Calculated properties

Task: estimate the DFT-PBE result for ordered In<sub>0.75</sub>Ga<sub>0.25</sub>Se (space group I422) (pressure: 0.5 GPa).
Answer: mean atomic volume 27.2 A^3/atom

Q: What does DFT-PBE give for ordered Sn<sub>0.5</sub>Si<sub>0.5</sub>O<sub>2</sub> (space group C2)?
A: The mean atomic volume is 18.3 A^3/atom.

Q: What does DFT-PBEsol give for ordered Hf<sub>0.2</sub>Zr<sub>0.8</sub>O<sub>2</sub> (space group I4/m) (biaxially strained by -0.75% in the (001) plane)?
A: The mean atomic volume is 10.7 A^3/atom.

Task: estimate the DFT-r2SCAN result for FeSi-type ruthenium monosilicide (space group P2<sub>1</sub>3).
Answer: mean atomic volume 13.0 A^3/atom